Calculated properties

| crystal | system | functional | remark | (+1/0) charge transition level above the a-InGaZnO4 VBM [eV] |
|---|---|---|---|---|
| (W_Ga + H) near the a-SiO2/a-InGaZnO4 interface (model 2) | z = 1.8 Å into amorphous InGaZnO4, with z = 0 at interface 1 | HSE06 hybrid DFT | one site in one model; one charge is only metastable; the glass itself may hold the carrier; the passivant doesn't stay bonded at the defect; includes a wider rearrangement of the stack; not checked against measurements | 3.43 |